According to scalar-relativistic r2SCAN, the isolated neutral Rh–W diatomic system (state: lowest found, energy reference: free atoms) (remark: not checked against measurements) has an interaction energy (0.4 Å apart) of 7530.6 eV, an interaction energy (0.45 Å apart) of 5221.8 eV, an interaction energy (0.5 Å apart) of 3676.5 eV, an interaction energy (0.6 Å apart) of 1966.4 eV, an interaction energy (0.7 Å apart) of 1120.2 eV and an interaction energy (0.8 Å apart) of 650.2 eV.

At the scalar-relativistic MP2 level, the isolated neutral Ne–In diatomic system (state: lowest found, energy reference: free atoms) (remark: not checked against measurements) shows an interaction energy (3 Å apart) of 0.029 eV.